Within EAM (force field), palladium (0001) (R-3m) (13.6 Å film) is found to have a surface energy of 1.2 J/m2. Measurements on Pd (fcc, Fm-3m) find a mean surface energy of 2.1 J/m².

Al1 B1 N2 (100) (P-4m2) (4.2 Å film) was studied in PBEsol, where its surface energy equals 2.5 J/m2.

The (100) surface of Nb2Al3 (C2/m) (10.4 Å film) was studied in MS1 (remark: doubtful: it includes the strain energy of another functional's geometry), where its surface energy equals 1.9 J/m2.

paramontroseite vanadium(IV) oxide (100) (13.9 Å film) was studied in HSE06 (remark: doubtful: it includes the strain energy of another functional's geometry), where its surface energy equals 0.6 J/m2.